{"formula": "m-HfO2(-111) with surface hydroxyls present as bridging OH (2.3 nm⁻²) and terminal OH (2.3 nm⁻²)", "case": "tetrakis(ethylmethylamido)hafnium adsorbed, 1.31 nm² periodic slab model", "xc": "transition-state theory on rev-vdW-DF2//r2SCAN+rVV10", "remark": "not checked against measurements", "Arrhenius activation energy of molecular desorption at 250 °C [eV]": 1.57, "base-10 logarithm of the rate constant for desorption of the intact molecule in s⁻¹ at 150 °C": 6.5, "base-10 logarithm of the rate constant for desorption of the intact molecule in s⁻¹ at 250 °C": 10.1, "base-10 logarithm of the rate constant for desorption of the intact molecule in s⁻¹ at 350 °C": 12.5}
{"formula": "bare TiN(100)", "case": "tricarbonyl(trimethylenemethane)ruthenium adsorbed on a full inhibitor layer of pentanenitrile (bound by BuCN → C5H8N* + ½ H2; 2.8 per nm²), less one molecule per cell,, 1.78 nm² cell", "xc": "transition-state theory on optB88-vdW//r2SCAN+rVV10", "remark": "not checked against measurements; with estimated vibrations", "Arrhenius activation energy of molecular desorption at 250 °C [eV]": 1.27, "base-10 logarithm of the rate constant for desorption of the intact molecule in s⁻¹ at 150 °C": 4.6, "base-10 logarithm of the rate constant for desorption of the intact molecule in s⁻¹ at 250 °C": 7.5, "base-10 logarithm of the rate constant for desorption of the intact molecule in s⁻¹ at 350 °C": 9.4}